Ba₂PbAs₂ (Cmc2₁) by DFT-PBEsol -> shear modulus (VRH average) 15.65 GPa, Young's modulus (Voigt–Reuss–Hill average) 40.53 GPa